ZnCdGeSe4 (space group I-4, No. 82), (001) biaxial strain, ε = -1.5% by PBEsol+D3 (remark: doubtful) -> hole mass (harmonic mean over directions) 0.565 m_e
K4LiCuAsBi (space group Cm, No. 8) by AK13 (remark: doubtful) -> hole mass (harmonic mean over directions) 4.798 m_e
AlInB2N4 (space group I-42m, No. 121) by LAK (remark: doubtful) -> hole mass (harmonic mean over directions) 0.644 m_e
SrPbSe2 (space group P4/mmm) by r2SCAN -> hole mass (harmonic mean over directions) 0.165 m_e
SnKAs (space group P6_3mc, No. 186) by r2SCAN -> hole mass (harmonic mean over directions) 0.360 m_e
Rb3SbO4 (space group Imm2, No. 44), at the lattice parameters of Cs3SbO4 by r2SCAN -> hole mass (harmonic mean over directions) 4.213 m_e
InCuSiTe4 (space group I-4, No. 82) by PBEsol -> hole mass (harmonic mean over directions) 0.210 m_e, shear modulus (Hill average) 16.46 GPa, Young's modulus (Hill average) 42.06 GPa, elastic constant C11 49.90 GPa, elastic constant C12 16.80 GPa
Hg2KCl5 (space group Immm, No. 71) by PBEsol (remark: doubtful) -> hole mass (harmonic mean over directions) 2.505 m_e